Calculated properties

CdAl₄As₄Se [R3m]
functional: an independent-particle absorption spectrum (r2SCAN+rVV10, shifted to HSE06's gap)
calculated height of the onset of absorption above the band gap: 0.32 eV
birefringence at 589 nm: 0.066
refractive index at 589 nm: 3.05

Ta₃C₂ [P3̄m1]
functional: r²SCAN
density: 14.75 g/cm³
energy above competing phases: 24 meV/atom
cohesive energy: 8.51 eV/atom
states at Fermi level: 0.27 per eV per atom

YBi2O4Br [P4/mmm], (001) surface
functional: r2SCAN+rVV10
ionization energy: 6.9 eV

InAlSb2 [P-4m2]
functional: G0W0 with spin-orbit coupling
calculated band gap: 1.1 eV

Sr₂Mn₂O₅ [Pbam], (120)-oriented surface
functional: r²SCAN
surface energy: 1.2 J/m2

AgHg₂InTe₄ [I4̄2m]
functional: r2SCAN+rVV10
free path beyond which half of the heat is carried at 300 K by the Boltzmann equation in r2SCAN: 15.2 nm
share of the heat-carrying phonons' scattering that is by four-phonon collisions at 300 K by the Boltzmann equation in r2SCAN: 42.1 %

Ta₂W₅ [R3̄m], (112̄0)-oriented surface
functional: r²SCAN
surface energy: 3.4 J/m2

Ge₇Si₂₅ [P1], (11̄1)-oriented surface
functional: r²SCAN
surface energy: 1.4 J/m2

CuIn₅Se₄S₄ [C2], temperature: 600, bands: hse06, carriers: electrons, doping: 19
functional: strained cells' stresses (r2SCAN)
longitudinal modulus, as AMSET was given it: 58 GPa

BaLaCuSe3 [Pnma]
functional: HSE06
calculated band gap: 2.0 eV

quaternary Heusler MnCoNiSn
functional: GGA-PBEsol
mean linear thermal expansion at 300 K in the full quasi-harmonic approximation by PBEsol: 10.7 10⁻⁶/K
share of the positive part of the expansion at 300 K that modes with a negative Grüneisen parameter cancel, by PBEsol: 0.00 %

4H-BaSrMn₂O₆
functional: r2SCAN+U
largest atomic moment: 2.55 μB
lead of parallel spins over the best other order: -65 meV per magnetic atom